Relaxed structures from a DFT study of the reaction O-Ti(OEt)3* + H2O → O-Ti(OH)(OEt)2* + EtOH (co-reactant's ligand exchange; following O-H* + Ti(OEt)4 → O-Ti(OEt)3* + EtOH; the grafted Ti is bonded to one O and one OH of the surface) on hydroxylated anatase TiO2(001), with 4.7 terminal OH per nm²

They can include metastable forms and reference structures, such as a clean host or a free molecule. Learned potentials proposed many of the starting structures, and made any amorphous part.

A slab (C6H26O81Ti37), relaxed in r2SCAN+rVV10 with the first 63 atoms held:
150
Lattice="11.3252 0 0 0 11.3252 0 0 0 27.5" pbc="T T F"
H 8.209 0.358 6
H 1.219 0.565 6.51
H 5.074 3.08 6.616
O 7.602 0.597 6.709
H 11.316 2.146 6.725
O 0.296 0.587 6.818
O 3.492 0.589 6.821
H 3.692 1.567 6.768
H 7.426 2.144 6.76
O 11.254 3.138 6.788
O 4.137 3.077 6.883
O 7.269 3.125 6.881
O 0.017 5.879 7.621
O 3.733 5.895 7.627
O 7.56 5.909 7.598
O 11.28 9.149 7.622
O 3.805 9.166 7.598
O 7.571 9.197 7.658
Ti 11.31 4.165 8.206
Ti 3.755 10.856 8.22
Ti 7.536 10.867 8.233
Ti 3.772 4.221 8.28
Ti 7.527 4.213 8.252
Ti 11.322 10.812 8.269
Ti -0.001 7.499 8.414
Ti 3.772 7.538 8.405
Ti 7.549 7.511 8.417
O 5.666 11.151 8.643
O 1.909 3.917 8.657
O 9.411 4.004 8.693
O 9.453 11.131 8.65
O 5.644 4.198 8.778
O 5.663 7.532 8.775
O 9.434 7.519 8.785
O 1.884 7.566 8.78
O 1.871 10.9 8.752
O 3.765 3.738 10.233
O 7.541 3.722 10.218
O 11.323 3.737 10.187
O 7.551 11.246 10.197
O 11.315 11.25 10.237
O 3.781 11.277 10.204
O 3.774 7.502 10.328
O 7.546 7.479 10.333
O 11.324 7.494 10.337
Ti 1.874 3.714 10.639
Ti 9.431 3.734 10.633
Ti 5.655 11.305 10.639
Ti 9.438 11.298 10.65
Ti 5.659 3.75 10.664
Ti 1.887 7.501 10.727
Ti 5.658 7.518 10.728
Ti 9.437 7.509 10.728
Ti 1.89 11.271 10.658
O 1.876 1.839 11.058
O 5.665 1.846 11.059
O 9.434 1.844 11.06
O 1.883 5.615 11.093
O 5.657 5.631 11.125
O 9.435 5.617 11.103
O 1.894 9.389 11.119
O 5.66 9.404 11.093
O 9.427 9.398 11.096
O 5.618 11.296 12.616
O 9.461 11.288 12.621
O 1.871 3.728 12.675
O 5.674 3.727 12.688
O 9.416 3.721 12.694
O 1.883 7.512 12.666
O 5.654 7.519 12.701
O 9.446 7.504 12.697
O 1.894 11.29 12.652
Ti 1.89 9.414 13.035
Ti 5.651 9.417 13.022
Ti 9.451 9.404 13.02
Ti 5.654 1.843 13.089
Ti 9.426 1.834 13.092
Ti 1.884 1.86 13.097
Ti 1.885 5.617 13.099
Ti 5.696 5.594 13.129
Ti 9.408 5.589 13.136
O 0.01 9.399 13.426
O 3.768 9.404 13.432
O 7.55 9.439 13.376
O 3.757 1.84 13.54
O 7.54 1.77 13.501
O 11.319 1.808 13.52
O 3.783 5.627 13.538
O 11.313 5.615 13.566
O 7.546 5.656 13.556
O 5.656 1.624 15.029
O 9.438 1.609 15.049
O 1.9 6.076 14.986
O 1.888 9.4 15.001
O 9.445 9.443 14.957
O 5.663 9.502 14.965
O 1.861 1.681 15.073
O 5.639 5.732 15.146
O 9.44 5.72 15.15
Ti 0 9.406 15.345
Ti 3.777 9.44 15.347
Ti 7.555 9.458 15.274
Ti 3.757 1.447 15.529
Ti 11.317 1.406 15.491
Ti 7.506 1.536 15.511
H 8.772 3.744 15.549
Ti 0.014 6.087 15.516
Ti 3.774 6.112 15.478
Ti 7.523 6.009 15.655
O 7.866 3.548 15.832
O 7.543 7.773 15.963
O 7.607 11.126 16.013
O 3.854 7.791 16.119
O 11.262 7.778 16.148
O 11.318 11.059 16.13
O 3.758 11.074 16.151
O 3.835 2.497 16.945
O 11.229 2.541 16.927
H 0.279 4.049 16.928
O 0.384 5.047 16.929
O 3.375 5.02 16.919
H 3.701 3.487 16.975
H 2.417 5.04 17.122
O 7.019 1.938 17.405
O 7.434 5.505 17.372
H 10.441 2.675 17.503
H 5.909 0.238 17.71
Ti 7.612 3.759 17.915
C 6.393 1.008 18.311
O 9.306 3.516 18.53
H 8.205 11.234 18.679
H 5.18 6.105 18.805
H 5.62 1.554 18.852
H 10.172 6.051 18.853
C 7.422 0.415 19.245
H 4.5 3.748 19.325
O 6.542 3.847 19.332
H 11.086 3.813 19.475
C 10.031 4.055 19.638
C 9.841 5.55 19.763
C 5.138 5.749 19.833
H 7.88 1.192 19.862
C 5.302 4.244 19.883
H 8.793 5.796 19.939
H 6.946 11.014 19.907
H 4.17 6.026 20.254
H 5.924 6.243 20.406
H 9.697 3.535 20.543
H 10.432 5.926 20.601
H 5.27 3.879 20.916

A slab (C6H28O82Ti37), relaxed in r2SCAN+rVV10 with the first 63 atoms held:
153
Lattice="11.3252 0 0 0 11.3252 0 0 0 30" pbc="T T F"
H 8.209 0.358 6
H 1.219 0.565 6.51
H 5.074 3.08 6.616
O 7.602 0.597 6.709
H 11.316 2.146 6.725
O 0.296 0.587 6.818
O 3.492 0.589 6.821
H 3.692 1.567 6.768
H 7.426 2.144 6.76
O 11.254 3.138 6.787
O 4.137 3.077 6.883
O 7.269 3.125 6.881
O 0.017 5.879 7.621
O 3.733 5.895 7.627
O 7.56 5.909 7.598
O 11.28 9.149 7.622
O 3.805 9.166 7.598
O 7.571 9.197 7.658
Ti 11.31 4.165 8.206
Ti 3.755 10.856 8.22
Ti 7.536 10.867 8.233
Ti 3.772 4.221 8.28
Ti 7.527 4.213 8.252
Ti 11.322 10.812 8.269
Ti -0.001 7.499 8.414
Ti 3.772 7.538 8.405
Ti 7.549 7.511 8.417
O 5.666 11.151 8.643
O 1.909 3.917 8.657
O 9.411 4.004 8.693
O 9.453 11.131 8.65
O 5.644 4.198 8.778
O 5.663 7.532 8.775
O 9.434 7.519 8.785
O 1.884 7.566 8.78
O 1.871 10.9 8.752
O 3.765 3.738 10.233
O 7.541 3.722 10.218
O 11.323 3.737 10.187
O 7.551 11.246 10.197
O 11.315 11.25 10.237
O 3.781 11.277 10.204
O 3.774 7.502 10.328
O 7.546 7.479 10.333
O 11.324 7.494 10.337
Ti 1.874 3.714 10.639
Ti 9.431 3.734 10.633
Ti 5.655 11.305 10.639
Ti 9.438 11.298 10.65
Ti 5.659 3.75 10.664
Ti 1.887 7.501 10.727
Ti 5.658 7.518 10.728
Ti 9.437 7.509 10.728
Ti 1.89 11.271 10.658
O 1.876 1.839 11.058
O 5.665 1.846 11.059
O 9.434 1.844 11.06
O 1.883 5.615 11.093
O 5.657 5.631 11.125
O 9.435 5.617 11.103
O 1.894 9.389 11.119
O 5.66 9.404 11.093
O 9.427 9.398 11.096
O 1.883 11.286 12.644
O 5.632 11.299 12.626
O 9.45 11.29 12.624
O 1.883 3.724 12.68
O 5.675 3.726 12.687
O 9.406 3.721 12.692
O 1.876 7.515 12.659
O 5.653 7.516 12.7
O 9.456 7.504 12.697
Ti 1.881 9.412 13.032
Ti 5.654 9.418 13.018
Ti 9.45 9.407 13.02
Ti 9.408 1.841 13.095
Ti 1.867 1.852 13.086
Ti 5.667 1.853 13.099
Ti 1.884 5.617 13.091
Ti 5.716 5.597 13.134
Ti 9.403 5.592 13.14
O 0.007 9.404 13.431
O 3.763 9.398 13.421
O 7.551 9.417 13.369
O 3.765 1.803 13.529
O 7.531 1.769 13.519
O 11.308 1.812 13.51
O 3.79 5.624 13.533
O 11.318 5.604 13.559
O 7.549 5.656 13.551
O 1.862 1.617 15.037
O 1.903 6.132 14.953
O 1.887 9.412 15.003
O 5.66 9.472 14.954
O 9.44 9.456 14.96
O 9.428 1.647 15.062
O 5.647 1.735 15.091
O 5.644 5.715 15.172
O 9.453 5.728 15.153
Ti 3.776 9.421 15.33
Ti 7.552 9.435 15.264
Ti 3.772 6.116 15.447
Ti 11.321 9.416 15.354
Ti 3.748 1.407 15.483
Ti 11.309 1.405 15.484
Ti 0.02 6.102 15.498
Ti 7.511 1.565 15.559
H 8.751 3.731 15.585
Ti 7.536 5.958 15.714
O 7.821 3.633 15.837
O 7.543 7.751 15.936
O 7.549 11.138 15.962
O 3.859 7.783 16.113
O 3.797 11.064 16.128
O 11.3 11.056 16.149
O 11.262 7.785 16.151
O 11.292 2.562 16.867
H 3.321 3.39 16.893
H 0.387 4.063 16.861
O 3.309 5.03 16.888
O 0.488 5.059 16.887
O 3.628 2.448 16.953
H 2.354 5.145 17.101
H 10.487 2.844 17.417
O 7.354 1.886 17.517
O 7.516 5.581 17.464
H 4.998 3.076 17.573
H 5.033 4.611 17.748
O 5.577 3.821 17.872
Ti 7.684 3.821 18.025
H 6.507 0.101 18.084
O 9.522 3.662 18.279
H 9.009 11.258 18.286
C 7.103 0.897 18.533
H 10.587 6.106 18.79
C 8.407 0.368 19.085
H 6.508 1.376 19.317
H 11.302 3.756 19.277
C 10.266 4.074 19.43
H 8.979 1.169 19.557
C 10.194 5.569 19.652
O 7.379 3.813 19.802
H 9.165 5.884 19.825
H 8.211 10.922 19.833
H 5.824 5.988 19.956
H 9.862 3.538 20.296
H 5.447 3.55 20.409
H 10.79 5.835 20.528
C 6.363 4.054 20.742
C 6.112 5.54 20.908
H 7.012 6.045 21.262
H 5.312 5.71 21.631
H 6.667 3.605 21.695

A slab (C6H28O82Ti37), relaxed in r2SCAN+rVV10 with the first 63 atoms held:
153
Lattice="11.3252 0 0 0 11.3252 0 0 0 30" pbc="T T F"
H 8.209 0.358 6
H 1.219 0.565 6.51
H 5.074 3.08 6.616
O 7.602 0.597 6.709
H 11.316 2.146 6.725
O 0.296 0.587 6.818
O 3.492 0.589 6.821
H 3.692 1.567 6.768
H 7.426 2.144 6.76
O 11.254 3.138 6.787
O 4.137 3.077 6.883
O 7.269 3.125 6.881
O 0.017 5.879 7.621
O 3.733 5.895 7.627
O 7.56 5.909 7.598
O 11.28 9.149 7.622
O 3.805 9.166 7.598
O 7.571 9.197 7.658
Ti 11.31 4.165 8.206
Ti 3.755 10.856 8.22
Ti 7.536 10.867 8.233
Ti 3.772 4.221 8.28
Ti 7.527 4.213 8.252
Ti 11.322 10.812 8.269
Ti -0.001 7.499 8.414
Ti 3.772 7.538 8.405
Ti 7.549 7.511 8.417
O 5.666 11.151 8.643
O 1.909 3.917 8.657
O 9.411 4.004 8.693
O 9.453 11.131 8.65
O 5.644 4.198 8.778
O 5.663 7.532 8.775
O 9.434 7.519 8.785
O 1.884 7.566 8.78
O 1.871 10.9 8.752
O 3.765 3.738 10.233
O 7.541 3.722 10.218
O 11.323 3.737 10.187
O 7.551 11.246 10.197
O 11.315 11.25 10.237
O 3.781 11.277 10.204
O 3.774 7.502 10.328
O 7.546 7.479 10.333
O 11.324 7.494 10.337
Ti 1.874 3.714 10.639
Ti 9.431 3.734 10.633
Ti 5.655 11.305 10.639
Ti 9.438 11.298 10.65
Ti 5.659 3.75 10.664
Ti 1.887 7.501 10.727
Ti 5.658 7.518 10.728
Ti 9.437 7.509 10.728
Ti 1.89 11.271 10.658
O 1.876 1.839 11.058
O 5.665 1.846 11.059
O 9.434 1.844 11.06
O 1.883 5.615 11.093
O 5.657 5.631 11.125
O 9.435 5.617 11.103
O 1.894 9.389 11.119
O 5.66 9.404 11.093
O 9.427 9.398 11.096
O 1.884 11.285 12.643
O 5.633 11.3 12.626
O 9.447 11.29 12.623
O 1.883 3.724 12.68
O 5.675 3.727 12.687
O 9.406 3.721 12.692
O 1.876 7.515 12.659
O 5.654 7.515 12.7
O 9.456 7.504 12.697
Ti 1.881 9.411 13.032
Ti 5.654 9.418 13.018
Ti 9.451 9.407 13.02
Ti 9.407 1.841 13.095
Ti 1.867 1.851 13.084
Ti 5.666 1.854 13.099
Ti 1.883 5.617 13.091
Ti 5.717 5.598 13.136
Ti 9.404 5.591 13.14
O 0.007 9.408 13.431
O 3.764 9.398 13.421
O 7.551 9.418 13.369
O 3.766 1.804 13.528
O 7.53 1.772 13.522
O 11.308 1.814 13.507
O 3.791 5.623 13.535
O 11.318 5.604 13.559
O 7.55 5.653 13.555
O 1.863 1.603 15.031
O 1.902 6.135 14.953
O 1.888 9.413 15.003
O 5.661 9.47 14.954
O 9.44 9.457 14.96
O 9.426 1.635 15.06
O 5.645 1.734 15.093
O 5.646 5.718 15.174
O 9.455 5.731 15.154
Ti 3.777 9.418 15.33
Ti 7.552 9.436 15.265
Ti 3.772 6.113 15.449
Ti 11.321 9.42 15.355
Ti 3.746 1.402 15.481
Ti 11.309 1.402 15.479
Ti 0.02 6.107 15.5
Ti 7.511 1.563 15.561
H 8.772 3.729 15.607
Ti 7.541 5.961 15.717
O 7.841 3.626 15.856
O 7.545 7.752 15.94
O 7.548 11.136 15.967
O 3.858 7.782 16.115
O 3.8 11.061 16.13
O 11.262 7.788 16.153
O 11.301 11.055 16.155
O 11.295 2.573 16.843
H 3.299 3.383 16.894
H 0.393 4.074 16.857
O 3.297 5.031 16.887
O 0.489 5.07 16.895
O 3.611 2.443 16.952
H 2.341 5.15 17.096
H 10.479 2.865 17.387
O 7.33 1.883 17.518
H 4.994 3.085 17.509
O 7.532 5.583 17.466
H 5.031 4.619 17.729
O 5.586 3.829 17.78
Ti 7.671 3.819 18.022
H 6.453 0.106 18.065
O 9.527 3.641 18.236
H 8.943 11.248 18.351
C 7.038 0.903 18.528
H 10.559 6.069 18.841
C 8.32 0.37 19.127
H 11.308 3.714 19.233
H 6.417 1.388 19.287
C 10.268 4.012 19.401
H 8.884 1.173 19.606
C 10.182 5.496 19.687
O 7.391 3.803 19.782
H 9.151 5.796 19.882
H 8.096 10.933 19.877
H 9.88 3.434 20.248
H 4.8 3.418 20.47
H 5.184 5.142 20.545
H 10.786 5.733 20.566
C 5.352 4.177 21.025
C 6.833 3.852 21.063
H 7 2.884 21.553
H 7.375 4.608 21.644
H 4.957 4.222 22.042

A slab (C6H28O82Ti37), relaxed in r2SCAN+rVV10 with the first 63 atoms held:
153
Lattice="11.3252 0 0 0 11.3252 0 0 0 30" pbc="T T F"
H 8.209 0.358 6
H 1.219 0.565 6.51
H 5.074 3.08 6.616
O 7.602 0.597 6.709
H 11.316 2.146 6.725
O 0.296 0.587 6.818
O 3.492 0.589 6.821
H 3.692 1.567 6.768
H 7.426 2.144 6.76
O 11.254 3.138 6.787
O 4.137 3.077 6.883
O 7.269 3.125 6.881
O 0.017 5.879 7.621
O 3.733 5.895 7.627
O 7.56 5.909 7.598
O 11.28 9.149 7.622
O 3.805 9.166 7.598
O 7.571 9.197 7.658
Ti 11.31 4.165 8.206
Ti 3.755 10.856 8.22
Ti 7.536 10.867 8.233
Ti 3.772 4.221 8.28
Ti 7.527 4.213 8.252
Ti 11.322 10.812 8.269
Ti -0.001 7.499 8.414
Ti 3.772 7.538 8.405
Ti 7.549 7.511 8.417
O 5.666 11.151 8.643
O 1.909 3.917 8.657
O 9.411 4.004 8.693
O 9.453 11.131 8.65
O 5.644 4.198 8.778
O 5.663 7.532 8.775
O 9.434 7.519 8.785
O 1.884 7.566 8.78
O 1.871 10.9 8.752
O 3.765 3.738 10.233
O 7.541 3.722 10.218
O 11.323 3.737 10.187
O 7.551 11.246 10.197
O 11.315 11.25 10.237
O 3.781 11.277 10.204
O 3.774 7.502 10.328
O 7.546 7.479 10.333
O 11.324 7.494 10.337
Ti 1.874 3.714 10.639
Ti 9.431 3.734 10.633
Ti 5.655 11.305 10.639
Ti 9.438 11.298 10.65
Ti 5.659 3.75 10.664
Ti 1.887 7.501 10.727
Ti 5.658 7.518 10.728
Ti 9.437 7.509 10.728
Ti 1.89 11.271 10.658
O 1.876 1.839 11.058
O 5.665 1.846 11.059
O 9.434 1.844 11.06
O 1.883 5.615 11.093
O 5.657 5.631 11.125
O 9.435 5.617 11.103
O 1.894 9.389 11.119
O 5.66 9.404 11.093
O 9.427 9.398 11.096
O 1.877 11.284 12.641
O 5.639 11.305 12.629
O 9.441 11.294 12.626
O 1.887 3.716 12.68
O 5.668 3.722 12.687
O 9.413 3.713 12.693
O 1.887 7.508 12.672
O 5.65 7.521 12.695
O 9.454 7.509 12.693
Ti 1.878 9.403 13.03
Ti 5.656 9.421 13.014
Ti 9.448 9.409 13.018
Ti 1.852 1.845 13.079
Ti 9.406 1.847 13.097
Ti 5.666 1.866 13.094
Ti 1.895 5.606 13.107
Ti 5.721 5.61 13.139
Ti 9.405 5.6 13.135
O 0.004 9.386 13.425
O 3.763 9.391 13.413
O 7.55 9.403 13.368
O 3.767 1.781 13.522
O 7.522 1.762 13.545
O 11.304 1.799 13.509
O 7.555 5.645 13.512
O -0.001 5.602 13.553
O 3.795 5.617 13.551
O 1.86 1.618 15.036
O 1.909 6.03 14.994
O 1.887 9.437 14.997
O 5.656 9.495 14.951
O 9.438 9.49 14.959
O 9.44 1.684 15.085
O 5.619 1.829 15.144
O 5.682 5.788 15.129
O 9.433 5.782 15.114
Ti 3.774 9.431 15.315
Ti 7.55 9.447 15.263
Ti 11.318 9.414 15.348
Ti 3.756 1.433 15.462
Ti 11.308 1.399 15.496
Ti 0.013 6.102 15.493
Ti 3.779 6.126 15.472
Ti 7.516 1.593 15.575
H 8.762 3.745 15.581
Ti 7.543 5.983 15.706
O 7.83 3.662 15.833
O 7.522 11.166 15.944
O 7.554 7.782 15.954
O 3.847 7.814 16.111
O 11.271 7.802 16.147
O 3.788 11.106 16.094
O 11.306 11.06 16.153
H 0.348 4.056 16.875
H 3.289 4.17 16.932
O 0.27 5.044 16.871
O 3.606 5.101 16.947
O 0.06 2.482 16.956
O 3.447 2.468 17.009
O 7.477 1.877 17.536
H 2.621 2.227 17.452
H 10.576 2.77 17.488
H 5.06 4.517 17.529
O 7.532 5.593 17.454
H 5.061 2.987 17.686
O 5.637 3.762 17.792
Ti 7.727 3.84 18.024
H 9.245 11.253 18.059
H 6.737 0.073 18.182
O 9.554 3.653 18.318
C 7.376 0.873 18.561
H 10.576 6.128 18.818
C 8.744 0.347 18.934
H 9.367 1.144 19.344
H 0 3.802 19.325
H 6.887 1.335 19.423
C 10.28 4.097 19.467
C 10.182 5.592 19.679
H 5.694 5.969 19.697
H 8.647 10.887 19.687
O 7.368 3.86 19.792
H 9.146 5.892 19.842
H 9.884 3.56 20.338
H 5.427 3.574 20.367
H 10.765 5.871 20.56
C 6.311 4.148 20.674
C 5.989 5.629 20.69
H 6.859 6.208 21.005
H 5.17 5.829 21.384
H 6.603 3.805 21.673

A slab (C6H28O82Ti37), relaxed in r2SCAN+rVV10 with the first 63 atoms held:
153
Lattice="11.3252 0 0 0 11.3252 0 0 0 30" pbc="T T F"
H 8.209 0.358 6
H 1.219 0.565 6.51
H 5.074 3.08 6.616
O 7.602 0.597 6.709
H 11.316 2.146 6.725
O 0.296 0.587 6.818
O 3.492 0.589 6.821
H 3.692 1.567 6.768
H 7.426 2.144 6.76
O 11.254 3.138 6.788
O 4.137 3.077 6.883
O 7.269 3.125 6.881
O 0.017 5.879 7.621
O 3.733 5.895 7.627
O 7.56 5.909 7.598
O 11.28 9.149 7.622
O 3.805 9.166 7.598
O 7.571 9.197 7.658
Ti 11.31 4.165 8.206
Ti 3.755 10.856 8.22
Ti 7.536 10.867 8.233
Ti 3.772 4.221 8.28
Ti 7.527 4.213 8.252
Ti 11.322 10.812 8.269
Ti -0.001 7.499 8.414
Ti 3.772 7.538 8.405
Ti 7.549 7.511 8.417
O 9.453 11.131 8.65
O 5.666 11.151 8.643
O 1.91 3.917 8.657
O 9.411 4.004 8.693
O 5.644 4.198 8.778
O 5.663 7.532 8.775
O 9.434 7.519 8.785
O 1.884 7.566 8.78
O 1.871 10.9 8.752
O 3.765 3.738 10.233
O 7.541 3.722 10.218
O 11.323 3.737 10.187
O 7.551 11.246 10.197
O 11.315 11.25 10.237
O 3.781 11.277 10.204
O 3.774 7.502 10.328
O 7.546 7.479 10.333
O 11.324 7.494 10.337
Ti 1.874 3.714 10.639
Ti 9.431 3.734 10.633
Ti 5.655 11.305 10.639
Ti 9.438 11.298 10.65
Ti 5.659 3.75 10.664
Ti 1.887 7.501 10.727
Ti 5.658 7.518 10.728
Ti 9.437 7.51 10.728
Ti 1.89 11.271 10.658
O 1.876 1.839 11.058
O 5.665 1.846 11.06
O 9.434 1.844 11.06
O 1.883 5.615 11.093
O 5.657 5.632 11.125
O 9.435 5.617 11.103
O 1.894 9.389 11.119
O 5.66 9.404 11.093
O 9.427 9.398 11.096
O 1.884 11.286 12.644
O 5.633 11.299 12.626
O 9.451 11.29 12.624
O 1.884 3.724 12.679
O 5.676 3.726 12.687
O 9.407 3.721 12.691
O 1.877 7.515 12.659
O 5.654 7.515 12.7
O 9.457 7.504 12.697
Ti 1.881 9.412 13.032
Ti 5.654 9.419 13.017
Ti 9.45 9.407 13.02
Ti 9.411 1.842 13.096
Ti 1.87 1.852 13.086
Ti 5.669 1.854 13.1
Ti 1.884 5.618 13.09
Ti 5.716 5.598 13.135
Ti 9.403 5.592 13.14
O 0.007 9.402 13.432
O 3.764 9.397 13.421
O 7.552 9.417 13.369
O 3.765 1.803 13.528
O 7.532 1.768 13.519
O 11.309 1.813 13.51
O 3.791 5.623 13.533
O 11.319 5.604 13.558
O 7.55 5.656 13.552
O 1.863 1.619 15.037
O 1.904 6.135 14.952
O 1.888 9.413 15.003
O 5.66 9.472 14.953
O 9.44 9.457 14.96
O 9.429 1.65 15.062
O 5.647 1.741 15.092
O 5.644 5.717 15.172
O 9.455 5.73 15.152
Ti 3.777 9.421 15.33
Ti 7.552 9.435 15.264
Ti 3.772 6.116 15.447
Ti 11.322 9.416 15.354
Ti 3.748 1.408 15.484
Ti 11.309 1.406 15.485
Ti 0.021 6.102 15.497
Ti 7.511 1.568 15.56
H 8.751 3.73 15.582
Ti 7.537 5.959 15.713
O 7.821 3.637 15.835
O 7.545 7.752 15.936
O 7.547 11.14 15.958
O 3.859 7.784 16.115
O 3.798 11.065 16.127
O 11.3 11.057 16.148
O 11.263 7.785 16.15
O 11.294 2.56 16.87
H 3.322 3.389 16.894
H 0.389 4.06 16.86
O 3.309 5.029 16.886
O 0.491 5.056 16.882
O 3.626 2.447 16.955
H 2.353 5.142 17.098
H 10.49 2.844 17.421
O 7.37 1.886 17.519
O 7.516 5.583 17.464
H 5.002 3.071 17.571
H 5.038 4.607 17.745
O 5.583 3.816 17.865
Ti 7.689 3.824 18.025
H 6.551 0.092 18.1
H 9.057 11.268 18.247
O 9.526 3.669 18.281
C 7.149 0.892 18.538
H 10.593 6.114 18.78
C 8.469 0.372 19.06
H 6.568 1.365 19.335
H 11.305 3.767 19.28
C 10.269 4.086 19.43
H 9.046 1.177 19.52
C 10.198 5.583 19.644
O 7.38 3.825 19.801
H 9.168 5.899 19.813
H 8.296 10.923 19.81
H 5.859 6.025 19.907
H 9.865 3.556 20.299
H 5.441 3.599 20.403
H 10.792 5.853 20.52
C 6.362 4.097 20.732
C 6.131 5.588 20.87
H 7.035 6.086 21.225
H 5.326 5.783 21.581
H 6.656 3.661 21.694

A slab (C6H26O81Ti37), relaxed in r2SCAN+rVV10 with the first 63 atoms held:
150
Lattice="11.3252 0 0 0 11.3252 0 0 0 30" pbc="T T F"
H 8.209 0.358 6
H 1.219 0.565 6.51
H 5.074 3.08 6.616
O 7.602 0.597 6.709
H 11.316 2.146 6.725
O 0.296 0.587 6.818
O 3.492 0.589 6.821
H 3.692 1.567 6.768
H 7.426 2.144 6.76
O 11.254 3.138 6.788
O 4.137 3.077 6.883
O 7.269 3.125 6.881
O 0.017 5.879 7.621
O 3.733 5.895 7.627
O 7.56 5.909 7.598
O 11.28 9.149 7.622
O 3.805 9.166 7.598
O 7.571 9.197 7.658
Ti 11.31 4.165 8.206
Ti 3.755 10.856 8.22
Ti 7.536 10.867 8.233
Ti 3.772 4.221 8.28
Ti 7.527 4.213 8.252
Ti 11.322 10.812 8.269
Ti -0.001 7.499 8.414
Ti 3.772 7.538 8.405
Ti 7.549 7.511 8.417
O 9.453 11.131 8.65
O 5.666 11.151 8.643
O 1.91 3.917 8.657
O 9.411 4.004 8.693
O 5.644 4.198 8.778
O 5.663 7.532 8.775
O 9.434 7.519 8.785
O 1.884 7.566 8.78
O 1.871 10.9 8.752
O 3.765 3.738 10.233
O 7.541 3.722 10.218
O 11.323 3.737 10.187
O 7.551 11.246 10.197
O 11.315 11.25 10.237
O 3.781 11.277 10.204
O 3.774 7.502 10.328
O 7.546 7.479 10.333
O 11.324 7.494 10.337
Ti 1.874 3.714 10.639
Ti 9.431 3.734 10.633
Ti 5.655 11.305 10.639
Ti 9.438 11.298 10.65
Ti 5.659 3.75 10.664
Ti 1.887 7.501 10.727
Ti 5.658 7.518 10.728
Ti 9.437 7.51 10.728
Ti 1.89 11.271 10.658
O 1.876 1.839 11.058
O 5.665 1.846 11.06
O 9.434 1.844 11.06
O 1.883 5.615 11.093
O 5.657 5.632 11.125
O 9.435 5.617 11.103
O 1.894 9.389 11.119
O 5.66 9.404 11.093
O 9.427 9.398 11.096
O 1.902 11.285 12.641
O 5.636 11.299 12.621
O 9.465 11.293 12.625
O 1.876 3.729 12.677
O 5.668 3.734 12.687
O 9.427 3.729 12.693
O 1.878 7.503 12.687
O 5.651 7.521 12.697
O 9.437 7.509 12.691
Ti 1.889 9.407 13.033
Ti 5.655 9.421 13.019
Ti 9.451 9.413 13.018
Ti 1.901 1.842 13.1
Ti 5.677 1.848 13.095
Ti 9.448 1.842 13.103
Ti 1.869 5.596 13.107
Ti 5.682 5.598 13.12
Ti 9.392 5.597 13.121
O 0.009 9.424 13.419
O 3.771 9.423 13.425
O 7.551 9.45 13.376
O 0.011 1.824 13.53
O 3.787 1.847 13.533
O 7.559 1.794 13.507
O 3.76 5.66 13.547
O 7.532 5.662 13.543
O 11.301 5.65 13.551
O 1.905 1.552 15.025
O 5.682 1.641 15.041
O 1.89 9.387 14.995
O 9.445 9.411 14.957
O 5.663 9.453 14.966
O 9.452 1.63 15.055
O 5.625 5.708 15.133
O 9.424 5.743 15.139
O 1.864 5.838 15.079
Ti 0 9.399 15.338
Ti 3.777 9.417 15.336
Ti 7.556 9.451 15.27
Ti 0.021 1.374 15.508
Ti 3.781 1.41 15.516
Ti 7.538 1.555 15.526
Ti 3.771 6.061 15.494
Ti 11.306 6.064 15.506
H 8.81 3.735 15.554
Ti 7.498 5.992 15.645
O 7.893 3.6 15.834
O 7.536 7.755 15.945
O 7.606 11.13 15.989
O 3.801 7.741 16.088
O 11.282 7.741 16.116
O 3.798 11.035 16.151
O 11.315 11.007 16.155
O 0.112 2.409 16.93
O 3.816 2.452 16.937
H 0.24 3.393 16.955
H 3.767 3.449 16.991
O 0.079 4.988 17.008
O 3.552 5.002 17.016
O 7.117 1.964 17.433
H 2.653 5.053 17.372
O 7.332 5.531 17.374
H 10.606 4.848 17.564
H 5.953 0.291 17.698
Ti 7.664 3.826 17.935
C 6.473 1.023 18.316
O 9.379 3.881 18.516
H 8.267 11.201 18.62
H 5.726 1.571 18.89
H 5.21 6.046 19.006
C 7.492 0.362 19.214
H 4.605 3.651 19.396
O 6.645 3.804 19.394
H 10.837 2.814 19.454
C 10.032 3.504 19.724
H 11.275 5.266 19.806
H 7.006 10.934 19.836
H 7.962 1.095 19.873
C 5.399 4.134 19.977
C 5.196 5.634 20.014
H 9.321 2.968 20.361
C 10.564 4.728 20.436
H 4.23 5.864 20.47
H 5.98 6.114 20.6
H 9.749 5.406 20.692
H 5.383 3.709 20.986
H 11.075 4.433 21.355
